formula & symmetry & method & result \\
\hline
LiHo2In & Fm-3m & PBEsol, at 300 K with vibrations & V(300 K) from PBEsol including phonons 24.71 Å3/atom \\
NbMoO5Cl & Pm & r2SCAN+rVV10 & frequency of the softest optical mode at the Brillouin-zone center 81 cm^-1; highest optical phonon frequency for q → 0 including the nonanalytic term 1049 cm^-1; combined spectral width of the hyperbolic regions 666 cm^-1; lowest IR-active phonon frequency 193 cm^-1 \\